First-principles data

RPBE ΔSCF on r²SCAN+rVV10 geometries gives a surface Ir atom (bonded to 9 Ir, and to Cl of the adsorbate; level with the adsorbate-free surface's top heavy atom; one of 4 alike) beside reacted Si2Cl6 (split into Cl2Si (on Ir), Cl3Si (on Ir) and Cl (on Ir)) on bare Ir(111) (coverage 0.98 per nm²) (remark: its lab check passed, but had no case like this; other products may be lower) an Ir 4f7/2 binding energy (referenced to the Fermi level, calibrated to one measured line) of 60.50 eV and a ΔBE(Ir 4f7/2) vs. the substrate peak of -0.31 eV.